Computed values

According to HSE06 on r2SCAN geometries (VASP), interstitial Cu at the intrinsic stacking fault on (111) in Si (Fd-3m, no. 227) (charge +1, relative to its lowest site in the bulk) (remark: not checked against measurements) has a site energy ΔE for 6-fold Si coordination, 0.0 Å from the central plane of the planar defect of 0.040 eV.